* zircon-type HfSiO4, point defect Y_Hf, spin-1/2 center with charge 0 and roughly C1 symmetry: DD-PBE0 on HSE06 geometries (remark: the defect's images may have set the spin's place) total net spin on hafnium atoms -0.02 electrons, total net spin on oxygen atoms 1.03 electrons, total net spin on silicon atoms -0.01 electrons, total net spin on yttrium atoms 0.00 electrons
* monoclinic HfO2 (P21/c), Ta on Hf's site next to Y on Hf's site, charge +1, spin 1/2, about C1 symmetry: HSE total net spin on hafnium atoms -0.03 electrons, total net spin on oxygen atoms 1.04 electrons, total net spin on tantalum atoms 0.00 electrons, total net spin on yttrium atoms 0.00 electrons